Calculated properties

According to LDA, In4Bi (C2/m) (remark: doubtful: it includes the strain energy of another functional's geometry) has a formation enthalpy of 0.02 eV/atom.
At the PBEsol level, a V_As[0] center in Hf4SnC2As (P-6m2) (relative to the pure elements, supercell of 32 atoms) shows a formation energy E_f of 2.74 eV.
According to r2SCAN+rVV10, a Ni_Ir[0] center in YScIrNi (F-43m) (32 atoms/cell) has a DOS near E_F (about ±0.4 eV) of 0.563 states/eV per atom.
According to MS1, a Nb_Ti center in TiRuSi (Pnma) (site fraction 1/8) has a DOS near E_F (about ±0.4 eV) of 0.468 states/eV per atom.
At the PBEsol level, CoAgAl (I4mm) shows a bulk modulus B of 148 GPa.
At the HSE06 level, a V_Ni[0] center (site 3 of 3) in Ni5ZnAl2 (Cmmm) (32 atoms/cell) shows a DOS near E_F (about ±0.4 eV) of 0.232 states/eV per atom.
According to BLYP, a Sb_Pd[0] center (site 2 of 2) in Pd6InSb (P-6m2) (relative to the pure elements, supercell of 24 atoms) (remark: doubtful: it includes the strain energy of another functional's geometry) has a formation energy E_f of 1.77 eV.
At the PBEsol level, the (0 1 0) surface of Y6BS5 (C2/m) (11.6-Å-thick slab) shows a work function of 2.65 eV.
At the r2SCAN level, the (11-20) surface of Hf2GaC (P63/mmc) (6.5-Å-thick slab) shows a work function of 3.29 eV.
At the PBEsol+D3(BJ) level, the (1 0 0) surface of MgAl2GeN4 (I-42m) (11.3-Å-thick slab) shows a CBM depth below vacuum of 5.90 eV.
According to HSE06, a neutral Cu interstitial in Ga6As5Sb (Pm) (48-atom cell, from the pure elements) (remark: doubtful: it includes the strain energy of another functional's geometry) has a formation energy E_f of 2.24 eV.
According to SevenNet-0 (machine-learned potential), a V_Zr[0] center (next to 3 Se and 3 Te) in HfZr2Se3Te3 (P3m1) (relative to the pure elements, supercell of 36 atoms) (remark: doubtful: it includes the strain energy of another functional's geometry) has a formation energy E_f of 3.40 eV.
At the HSE06 level, a Cl_O center in RbAgO2 (Cmcm) (site fraction 1/16) shows a lattice parameter a of 4.848 Å, a unit-cell parameter b of 12.48 Å, a c of 6.006 Å, an average distance from the dopant site to its 2 nearest neighbors of 2.446 Å and a relative change in mean atomic volume of 4.935 %.
At the HSE06 level, the (10-11) surface of MnSn (P6/mmm) (10.6-Å-thick slab) shows a net spin moment of 1.86 μ_B/atom.
At the HSE06 level, the (100) surface of WCrB (Immm) (4.6 Å film) shows a DOS near E_F (about ±0.2 eV) of 0.612 states/eV per atom.
At the HLE17 level, a Cr_Al center (6-fold site) in andalusite (Al2SiO5) (site fraction 1/8) shows a total magnetic moment per cell of 2.998 Bohr magnetons and a highest spin moment of any atom of 2.964 Bohr magnetons.
According to HISS, Al2NP (Pmc21) has a calculated minimum vertical band gap of 1.998 eV and a hole effective mass m_h* harmonically averaged over directions of 0.433 mₑ.
According to r2SCAN, the (1 0 0) surface of RbKBi2O4 (C2) (9.8-Å-thick slab) has a surface energy σ of 0.47 J/m².
At the PBEsol level, a V_Te[0] center (site 1 of 3) in Sr2GeTe4 (Ama2) (28 atoms/cell) shows a calculated max. energy gap near E_F of 0.433 eV and a calculated occupied-unoccupied gap of 0.433 eV.
According to optPBE-vdW, the (0 1 0) surface of TiRu6Al5 (Cmmm) (12.7-Å-thick slab) (remark: doubtful: it includes the strain energy of another functional's geometry) has a surface energy σ of 2.29 J/m².
According to HSE06+D3(BJ), a Sb_Se center in 2H-TaSe2 (P63/mmc) (dopant: Sb, 25%) has a DOS near E_F (about ±0.4 eV) of 0.449 states/eV per atom.
At the PBEsol level, TiAuAl (P63/mmc) shows an atomic volume of 15.9 Å³/atom.
According to HSE12s+SOC, the (101) surface of YNi2Cu4 (I4/mmm) (11.3 Å film) (remark: doubtful: it includes the strain energy of another functional's geometry) has a surface energy σ of 1.55 J/m².
At the LDA level, the (0 0 1) surface of BaH4O2Br2 (C2/c) (15.2-Å-thick slab) shows a CBM depth below vacuum of 2.52 eV.